Calculations on a substitutional P impurity at the O site (next to 2 Ru and 1 W) in WRuO$_4$ (P$\bar{4}$2$_1$m) (substitution level 1/16) with optB86b-vdW yield a density of states within about 0.4 eV of the Fermi level of 0.283 states/eV per atom.